Simulation summary

formula  case  theory  remark  ⁷¹Ga quadrupole coupling constant (C_Q) [MHz]  quadrupolar asymmetry parameter ηQ
InGaZnO4 quenched into the amorphous state at 3 K ps⁻¹  Ga atom (bonded to 4 O; 2.50 Å from the defect) at interstitial H (charge -1; as a hydroxyl; nearest metals Ga at 2.4 Å, Ga at 2.5 Å, Zn at 2.5 Å, Ga at 2.6 Å and In at 2.7 Å)  r2SCAN  such values missed their lab check; a learned potential made the glass; metals trap two of the electrons, and in HSE06 such forms are almost never as stable as charge +1; includes a lasting rearrangement of the glass  -8.2  0.84